First-principles data

## CoCu3 [P6_3/mmc]
PBEsol results
ΔE_f: 0.19 eV per atom

## CrMo2N6Ti3 [P-6]
PBEsol results
ΔE_f: -1.09 eV per atom

## AgH2NaO2 [Pm]
PBE results
remark: doubtful: it includes the strain energy of another functional's geometry
ΔE_f: -0.83 eV per atom

## Ge5N8Si [I-4]
PBE+D3(BJ) results
remark: doubtful: it includes the strain energy of another functional's geometry
ΔE_f: -0.21 eV per atom

## ZrVSi4 [P2/c]
SevenNet-0 (machine-learned potential) results
ΔE_f: -0.48 eV per atom

## PtSe [F-43m]
SCAN results
remark: doubtful: it includes the strain energy of another functional's geometry
ΔE_f: 0.01 eV per atom

## AuGaH4 [Cmmm]
SevenNet-0 (machine-learned potential) results
remark: doubtful: it includes the strain energy of another functional's geometry
ΔE_f: 0.26 eV per atom

## As7Ga8P [Pm]
PBE results
ΔE_f: -0.35 eV per atom

## TaZr2W4Al [P4/mmm]
PBE results
ΔE_f: 0.19 eV per atom

## ReS2Te2W [P-6m2]
r²SCAN+D3(BJ)-ATM+SOC results
remark: doubtful: it includes the strain energy of another functional's geometry
ΔE_f: -0.18 eV per atom

## AlHf2KO6 [P4/mmm]
MS2 results
remark: doubtful: it includes the strain energy of another functional's geometry
ΔE_f: -2.57 eV per atom

## AsB2N [P-6m2]
LDA results
ΔE_f: 0.63 eV per atom

## AuAgSc2 [Fm-3m]
PBE results
ΔE_f: -0.56 eV per atom

## GePt4Si [Pmn2_1]
AM05 results
remark: doubtful: it includes the strain energy of another functional's geometry
ΔE_f: -0.52 eV per atom

## TaMoSSe3 [P3m1]
PBE+D3(BJ) results
ΔE_f: -0.84 eV per atom

## BiIn3SeTe5 [Cm]
r²SCAN+D3(BJ)-ATM results
ΔE_f: -0.32 eV per atom

## TaSi7C4Ge4 [P3m1]
LDA results
remark: doubtful: it includes the strain energy of another functional's geometry
ΔE_f: 0.18 eV per atom

## MoO6Te [P4/mbm]
LDA results
remark: doubtful: it includes the strain energy of another functional's geometry
ΔE_f: -1.70 eV per atom

## Ba2O6TiZr [Fm-3m]
rSCAN results
remark: doubtful: it includes the strain energy of another functional's geometry
ΔE_f: -3.56 eV per atom

## O2SeSrZr [P4/mmm]
PBEsol results
ΔE_f: -2.60 eV per atom

## Nb5P6Ta [Pmm2]
PET-OMAD-S (machine-learned potential) results
ΔE_f: -1.08 eV per atom

## Ge3Si12Sn [R3m]
PET-MAD-S 1.6 (machine-learned potential) results
ΔE_f: 0.05 eV per atom

## AlGaN3Sc [C2/c]
PET-MAD-S 1.6 (machine-learned potential) results
ΔE_f: -1.25 eV per atom

## InGaS2 [R3m]
PET-MAD-S 1.6+D3(BJ) (machine-learned potential) results
ΔE_f: -0.77 eV per atom

## Pt2Se6V, free-standing 2D crystal
vdW-DF-cx results
ΔE_f: -0.28 eV per atom

## BaFe2O6Zr [P4/mmm]
BLYP results
remark: doubtful: it includes the strain energy of another functional's geometry
ΔE_f: -2.05 eV per atom

## GeSi7Sn2 [Imm2]
PET-MAD-S 1.6 (machine-learned potential) results
ΔE_f: 0.10 eV per atom

## CoCuNiPt [Pmmm]
PET-OMat-S (machine-learned potential) results
ΔE_f: 0.00 eV per atom

## Cd2MgSe3 [Immm]
PBEsol results
ΔE_f: -0.72 eV per atom

## Cd2DyFe4 [I4/mcm]
PBE results
ΔE_f: 0.16 eV per atom

## Co2FeMn [Pmmm]
PBEsol results
ΔE_f: 0.02 eV per atom

## Hf3Ta3Al2C4 [P3m1]
r²SCAN+rVV10+SOC results
remark: doubtful: it includes the strain energy of another functional's geometry
ΔE_f: -0.80 eV per atom